Calculated properties

At the DFT (LDA) level, NbBC in P-6m2 (remark: doubtful: it includes the strain energy of another functional's geometry) shows an energy of mixing from NbB2 and NbC2 in the P63/mmc structure of -254.1 meV/atom.
At the DFT-HSE06 level, Nb4BC7 in P-6m2 (remark: doubtful: the cell and its end members may not have kept one structure) shows an energy of mixing from NbB2 and NbC2 in the P63/mmc structure of -69.61 meV/atom.